Crystal & Case & Theory & Remark & Result \\
\hline
H/Si$_{0.5}$Ge$_{0.5}$(100)-(2×1) with 1 H on every dimer atom & reaction Si-H* + AlMe2(OiPr) → Si-AlMe(OiPr)* + CH4 (ligand exchange on a hydrogen-ended surface), 1.22 nm² cell & transition-state theory on HSE06-D3(BJ)//r²SCAN+rVV10 & not checked against measurements; one random arrangement of the alloy & log10(k/s⁻¹) from the adsorbed state at 100 °C -2.7; log10(k/s⁻¹) from the adsorbed state at 200 °C 0.5; log10(k/s⁻¹) from the adsorbed state at 300 °C 2.6; log10(k/s⁻¹) from the adsorbed state at 400 °C 4.1 \\
hydrogen-passivated (2×1) reconstruction of the silicon (001) surface, outside the reaction site & reaction C2H5* → H* + C2H4(g) (β-hydride elimination; the group's β H atom goes to the Si atom that bore the alkyl) at the two atoms of one dimer (Si-C2H5 and Si-H), 2.36 nm² cell & transition-state theory on ωB97M-V//r²SCAN+rVV10 with a CCSD(T) cluster correction & not checked against measurements & base-10 logarithm of the barrier-crossing rate constant in s⁻¹ at 400 °C -14.4; base-10 logarithm of the barrier-crossing rate constant in s⁻¹ at 600 °C -8.0; base-10 logarithm of the barrier-crossing rate constant in s⁻¹ at 800 °C -4.0; base-10 logarithm of the barrier-crossing rate constant in s⁻¹ at 1000 °C -1.2 \\
amorphous SiO2 with 4.1 OH per nm² & etch step (*O)2SiF(OH) + HF(g) + HF(g) → (*O)SiF2(OH) + *OH + HF(g) (HF breaking the Si-O back bond, with a second HF as the proton's relay), at a site where one Si atom starts bonded to F at 1.59, O at 1.59, O at 1.61, O at 1.63 Å, 1.45 nm² cell & transition-state theory on RPBE//r²SCAN+rVV10 & r2SCAN+rVV10 missed its lab check on barriers; one patch of a glass that a learned potential made; one site of one small amorphous model; the reference surface relaxed to a lower form; the surface is metastable, as it has a lower form & log10(k/s⁻¹) from the adsorbed state at 25 °C -4.8; log10(k/s⁻¹) from the adsorbed state at 250 °C 2.1 \\